At the r2SCAN shifted to the HSE06 gap level, Y2AgF7 (R-3m) shows a long-wavelength limit of the optical refractive index n_∞ of 1.53, an optical dielectric constant of 2.35, a real part of the complex refractive index at 589 nm of 1.54, a long-wavelength birefringence of 0.023, a birefringence value (Δn) at λ = 589 nm of 0.024 and a V_d of 78.